{"formula": "elementary reaction Ta(CH₃O)₂N* + H* → Ta(CH₃O)N* + CH₃OH* on ε-TaN(101̄1) with N termination", "xc": "rev-vdW-DF2", "remark": "this method puts whole depositions too far uphill", "reaction energy (each species adsorbed separately) [eV]": 1.95}
{"formula": "gas-phase NbOCl fragmenting into NbO and atomic chlorine", "xc": "CCSD(T)//ωB97X-D3(BJ)", "remark": "not checked against measurements; some of this molecule's thresholds have a large triples correction", "bond dissociation energy at 0 K [eV]": 4.44}
{"formula": "CrF₂⁻ formation by electron attachment to gas-phase CrF₃ with loss of a neutral fluorine atom", "xc": "B2GP-PLYP-D3(BJ)//ωB97X-D3(BJ)", "remark": "not checked against measurements", "thermochemical threshold energy at 0 K [eV]": 2.91}
{"formula": "the 180° domain wall on (21-30) in wurtzite BN", "case": "an IDB* with a kink every 2½ cells, whose step moves those kinks", "xc": "r²SCAN", "remark": "not checked against measurements", "wall energy [mJ/m²]": 912.8, "barrier for the whole wall to move one step [mJ/m²]": 629.6, "change in polarization across the wall [μC/cm²]": 425.5}
{"formula": "OH- and NH-terminated β-Si₃N₄(0001) (6.0 OH/nm², 6.0 NH/nm²)", "case": "HfCl4 adsorbed on a full inhibitor layer of bis(dimethylamino)dimethylsilane (bound by SiMe2(NMe2)2 + H* → SiC4H12N* + C2H7N; 2.0 per nm²), 1.50 nm² surface unit cell", "xc": "rev-vdW-DF2//r2SCAN+rVV10", "remark": "not checked against measurements; the slab has a lower form", "molecular adsorption energy (negative if bound) [eV]": -0.68}
{"formula": "the reaction CH* + O* → OH* + C* on W(110)", "xc": "RPBE//rev-vdW-DF2", "remark": "not checked against measurements", "reaction energy (each species adsorbed separately) [eV]": 1.55}
{"formula": "a shorted capacitor of wurtzite GaN (0001) between N-ended NbN(111) electrodes", "case": "8 cation planes thick, rock-salt NbN strained to fit the film, abrupt single-domain model", "xc": "RPBE on r2SCAN+rVV10 geometries", "remark": "the same calculation in HSE06 missed its lab check; in GaN, electron barriers came out too high and hole barriers too low", "electron barrier (interface that the polarization points away from) [eV]": 1.30, "electron barrier (interface that the polarization points toward) [eV]": 0.94, "hole barrier (interface that the polarization points away from) [eV]": 0.73, "hole barrier (interface that the polarization points toward) [eV]": 1.09}
{"formula": "otherwise H-covered Si(001)-2×1 with rebonded SB steps", "case": "reaction Si2H6(g) → SiH3* + SiH3* (dissociative adsorption) at two neighbouring rebonded atoms at a step's foot (bare Si and bare Si), 4.73 nm² cell", "xc": "transition-state theory on rev-vdW-DF2//r2SCAN+rVV10", "remark": "r2SCAN+rVV10 missed its lab check on barriers", "log10 of the rate of crossing the barrier in s⁻¹ (from the gas at 1 Torr, per free site, 400 °C)": 4.1, "log10 of the rate of crossing the barrier in s⁻¹ (from the gas at 1 Torr, per free site, 600 °C)": 3.7, "log10 of the rate of crossing the barrier in s⁻¹ (from the gas at 1 Torr, per free site, 800 °C)": 3.5, "log10 of the rate of crossing the barrier in s⁻¹ (from the gas at 1 Torr, per free site, 1000 °C)": 3.4, "log10 of the rate constant of crossing the barrier in s⁻¹ (from the adsorbed state, 400 °C)": 11.0, "log10 of the rate constant of crossing the barrier in s⁻¹ (from the adsorbed state, 600 °C)": 11.2}
{"formula": "H₂ dissociation (H₂* → 2 H*) on Mo(110) with 1.7 preadsorbed (CH₃)₃CN per nm²", "case": "1.75 nm² surface supercell", "xc": "optB88-vdW//rev-vdW-DF2", "remark": "the same calculation in rev-vdW-DF2 missed its lab check on clean surfaces' barriers", "activation barrier from the adsorbed reactant [eV]": 0.08, "reverse activation barrier from the separately adsorbed products [eV]": 1.19, "energy of the transition state relative to the gas-phase reactant [eV]": -0.26}
{"formula": "gas-phase reaction [CaCl2]2 → 2 CaCl2", "xc": "a collision-limit estimate on r2SCAN-D4//PBE0-D3(BJ)", "remark": "not checked against measurements", "log10 of an upper bound on the high-pressure rate constant in s⁻¹ (200 °C)": -6.6, "log10 of an upper bound on the high-pressure rate constant in s⁻¹ (300 °C)": -2.5, "log10 of an upper bound on the high-pressure rate constant in s⁻¹ (400 °C)": 0.4}
{"formula": "the gas-phase dissociative ionization e⁻ + AsH2(tBu) → AsH(tBu)⁺ (rearranged) + H + 2 e⁻", "xc": "B2GP-PLYP-D3(BJ)//ωB97X-D3(BJ)", "remark": "not checked against measurements", "thermochemical threshold energy at 0 K [eV]": 10.72}
{"formula": "F–Co pair (neutral atoms, isolated)", "case": "lowest unrestricted SCF solution located", "xc": "scalar-relativistic MP2", "remark": "unlike r2SCAN's", "net number of unpaired spins (0.35 Å apart)": 0.00, "net number of unpaired spins (0.8 Å apart)": 0.00}
{"formula": "amorphous SiO2 with 4.1 OH per nm²", "case": "reaction O-H* + RuO4 → O-RuO3(OH)* at a full inhibitor layer of HCOOH (bound by HCOOH + OH* → CHO2* + H2O; 4.1 per nm²), less one molecule per cell,, 1.45 nm² cell, gas at 10 Pa", "xc": "transition-state theory on HSE06-D3(BJ)//r2SCAN+rVV10", "remark": "not checked against measurements; one patch of a glass that a learned potential made; the slab has a lower form; with estimated vibrations", "log10 of the rate constant of the reaction from the adsorbed state in s⁻¹ (250 °C)": -6.3}
{"formula": "H at the (21-31) twin boundary in hcp Ru", "case": "1.07 solute atoms per nm²", "xc": "r²SCAN", "remark": "this method missed its lab check", "segregation energy from its most stable site in bulk Ru (negative if bound) (most stable site) [eV]": -0.42}
{"formula": "amorphous GeSe₂ network", "case": "reaction Se-Se + HF → Se-F + H-Se of one molecule with one Se-Se bond, at one 2.31 Å bond picked as typical, with the attacked Se bonded to 1 Se and 1 Ge, and the leaving Se to 1 Se and 1 Ge at an angle of 100° to the bond", "xc": "r2SCAN on r2SCAN+rVV10 geometries", "remark": "barely checked against measurements; a learned potential made the glass; probably about 0.2 eV too low, to judge by coupled cluster on molecules; the attacked bond doesn't fully break", "transition-state energy (relative to the free gas and the empty glass) [eV]": 1.91, "activation barrier (from the molecule's lowest state beside the bond) [eV]": 2.21}
{"formula": "the aqueous equilibrium [Ag(NH2OH)(H2O)2]⁺ + NH2OH ⇌ [Ag(NH2OH)2(H2O)2]⁺", "case": "ligand, in any protonation state: hydroxylamine", "xc": "r2SCAN-D4/SMD//B3LYP-D4 with 12 explicit outer waters", "remark": "the same calculation in ωB97M-V/SMD missed its lab check; the method's mean absolute error on like measurements is 1.9 log units", "log10 of the binding constant at 25 °C": 2.4}